Calculations on BaN2O4SrTa2 (space group I4mm, #107) with r2SCAN+D3(BJ)-ATM yield a mean electronic relative permittivity of 5.367 and a long-wavelength refractive index (mean over directions) of 2.317.
With DFT (PBEsol), we obtain for AgCu2In (space group Ama2, #40) (remark: without LO-TO splitting) a highest zone-center phonon frequency of 201 cm-1.
With MVS, we obtain for CN2Rb2 (space group C2/m, #12) (remark: doubtful) a hole mass (harmonic mean over directions) of 2.801 m_e.
Calculations on Cd2MgS6Zn3 (space group P3m1, #156) with DFT (PBEsol) yield a volume of 22 Å³/atom.
Calculations on OSeZn2 (space group I-42d, #122) with PET-OMat-S (machine-learned potential) yield an elastic constant C44 of 53.08 GPa, a Poisson's ratio (Hill average) of 0.332, a longitudinal speed of sound in a polycrystal of 4.863 km/s, a transverse speed of sound in a polycrystal of 2.438 km/s and an elastic Debye temperature of 315.8 K.
Calculations on Au2CrO2 (space group P-3m1) (-1% biaxial strain in the (0001) plane) with HSE06 hybrid DFT yield a spin polarisation near the Fermi level of 77.86 %, a largest spin moment on one atom of 2.564 μB, an energy relative to the unstrained cell of 2.471 meV/atom and a mean in-plane stress, positive in tension of -2.993 GPa.
Calculations on LiOsPbTa (space group F-43m, #216) with mBEEF yield a hole mass (harmonic mean over directions) of 0.470 m_e.
With mBEEF, we obtain for KBiSeTe (space group R3m) a hole mass (harmonic mean over directions) of 1.764 m_e.
Calculations on AlHf4In (space group P-6m2, #187) with LAK yield a volume of 21 Å³/atom.
Calculations on CaO4S (space group I4_1/amd, #141) with HSE06 hybrid DFT yield a theoretical smallest direct gap of 7.973 eV.
Calculations on Al3InN3Sb (space group P3m1, #156) with r2SCAN+rVV10 (remark: without LO-TO splitting) yield a highest zone-center phonon frequency of 768 cm-1.
With DFT-LDA, we obtain for Bi3S3Se2 (space group I4/mmm, #139) (remark: doubtful: it includes the strain energy of another functional's geometry) a formation energy of -0.1 eV/atom.
Calculations on Fe6Al3V2Si (space group Cmmm) with r2SCAN meta-GGA (remark: doubtful: the average over energy may be far from the value at the Fermi level itself, and can even change the other way) yield a density of states within about 0.4 eV of the Fermi level of 0.544 states/eV per atom.
With HLE16, we obtain for GaI4Na3 (space group I4/mmm, #139) a mean electronic relative permittivity of 3.338, a long-wavelength refractive index (mean over directions) of 1.827 and a birefringence (extraordinary less ordinary index) of -0.091.
Calculations on BaCdNi2 (space group R-3m, #166) with HSE06 hybrid DFT yield a density of states within about 0.2 eV of the Fermi level of 0.420 states/eV per atom and a mean Fermi velocity of 6.805 10⁵ m/s.
With r2SCAN meta-GGA, we obtain for GeNi2Ru2Si3Sr2 (space group C2, #5) (-1.5% isotropic strain within the (001) plane) (remark: without LO-TO splitting) a highest zone-center phonon frequency of 421 cm-1.
With DFT-LDA, we obtain for TeZn (+0.75% isotropic strain within the (111) plane) an energy relative to the unstrained cell of 1.049 meV/atom and a mean in-plane stress, positive in tension of 0.854 GPa.
Calculations on Cu3Ti (space group Fm-3m) with revTPSS yield a density of states within about 0.2 eV of the Fermi level of 0.735 states/eV per atom and a mean Fermi velocity of 3.344 10⁵ m/s.
Calculations on MoSe8TiW2 (space group Pmm2, #25) with r2SCAN+rVV10 yield a lattice constant a of 3.331 Å, a lattice constant b of 12.97 Å, a lattice constant c of 5.818 Å, a density of 7.550 g/cm³, a mean distance to the nearest neighbour of 2.530 Å and a shortest distance from Ti to its first shell of neighbours of 2.520 Å.
With rVV10, we obtain for SSb2Sc2Se3Te2 (space group Cm, #8) a formation energy of -0.9 eV/atom.
Calculations on Hf2CrN3 (space group Immm) with r2SCAN+rVV10 (remark: doubtful: it includes the strain energy of another functional's geometry) yield a formation energy of -1.6 eV/atom.
With r2SCAN+rVV10, we obtain for HfNiSi4 (space group R-3m, #166) (in the TiNiSi4 lattice) (remark: doubtful: the average over energy may be far from the value at the Fermi level itself, and can even change the other way) a density of states within about 0.2 eV of the Fermi level of 0.265 states/eV per atom.
Calculations on S7Se3Sn3Ti2 (space group P3m1, #156) (under uniaxial strain of +0.75% in the [11-20] direction) with SCAN+rVV10 (remark: doubtful: the cells may differ in a second way, such as a distortion that only some of them made, so their differences needn't come from the stated change) yield a theoretical smallest direct gap of 0.529 eV.
With HSE06 hybrid DFT, we obtain for AgCu2Sn (space group P4mm, #99) a theoretical band gap of 0.0 eV.
With AM05, we obtain for Na2LiMoF6 (space group Fm-3m) a lowest optical phonon at the zone centre (negative if imaginary) of -122.8 cm⁻¹.
Calculations on Mg2Pt3Si (space group R-3m) with SevenNet-l3i5 (machine-learned potential) (remark: without LO-TO splitting) yield a highest zone-center phonon frequency of 334 cm-1.
Calculations on Cu2S3Si (space group Cmc2_1, #36) (-2% isotropic strain within the (001) plane) with HSE06 hybrid DFT (remark: without LO-TO splitting) yield a highest zone-center phonon frequency of 588 cm-1.
Calculations on AlGa2InP4 (space group R3m, #160) with AM05 yield a theoretical band gap of 1.0 eV.
Calculations on AsO3Sc (space group R3m, #160) (in the YAsO3 lattice) with r2SCAN meta-GGA yield a mean distance to the nearest neighbour of 1.890 Å and a mean distance from the Sc site to its 6 nearest neighbours of 2.288 Å.
With PET-OMat-S (machine-learned potential), we obtain for AgGa4Rh6Zn (space group I4/mmm, #139) a shear modulus (Hill average) of 72.60 GPa, a Young's modulus (Hill average) of 190.7 GPa, a highest zone-centre vibration of the computed cell of 237.3 cm⁻¹, an energy of mixing from Rh3ZnGa2 and Rh3AgGa2 in the P4/mmm structure of 10.80 meV/atom, a Poisson's ratio (Hill average) of 0.313 and a longitudinal speed of sound in a polycrystal of 5.078 km/s.
With r2SCAN meta-GGA, we obtain for anatase-type NOTa a lattice constant a of 3.907 Å, a lattice constant c of 10.28 Å, a density of 8.929 g/cm³, a mean distance to the nearest neighbour of 1.950 Å, a shortest distance from N to its first shell of neighbours of 1.941 Å and a longest distance from N to its first shell of neighbours of 2.052 Å.
With DFT-LDA, we obtain for CSi6Sn (space group P-42m, #111) a volume of 18 Å³/atom.